Calculated properties

## trigonal ordered Si0.5Ge0.5 (space group P3m1)
SevenNet-l3i5 (machine-learned potential) results
E_form: 0.02 eV per atom

## orthorhombic ordered Hf0.5Ti0.5Si (space group Pmmm)
MACE-MPA-0 (machine-learned potential) results
E_form: -0.47 eV per atom

## ScPb2TaO6 (space group Amm2)
WC results
remark: doubtful: it includes the strain energy of another functional's geometry
E_form: -2.41 eV per atom

## monoclinic Cs4Ti2S5 (space group Cm)
PET-OMat-S (machine-learned potential) results
E_form: -1.18 eV per atom

## monoclinic HfCo2GeSi4 (space group Pm)
DFT-PBE results
E_form: -0.28 eV per atom

## rhombohedral BiGaSe2Te (space group R3m)
PBE+D3(BJ) results
E_form: -0.31 eV per atom

## orthorhombic BaPbHf2O6 (space group Pmm2)
DFT-PBEsol results
E_form: -3.03 eV per atom

## orthorhombic Ba2Sm2Fe4O11 (space group Cmmm)
PBE+U results
E_form: -2.59 eV per atom

## orthorhombic ordered PbTe0.5S0.5 (space group Imma)
WC results
E_form: -0.30 eV per atom

## δ′-NbN (space group P63/mmc)
PET-OMAD-S (machine-learned potential) results
E_form: -1.18 eV per atom
expt.: NbN (ε, hexagonal, P63/mmc): formation enthalpy -234 kJ/mol

## orthorhombic Y2Pt8GaAl (space group Cmmm)
DFT-PBEsol results
E_form: -0.92 eV per atom

## tetragonal Ba2IrMnO6 (space group I4/mmm)
PBE+U results
E_form: -2.29 eV per atom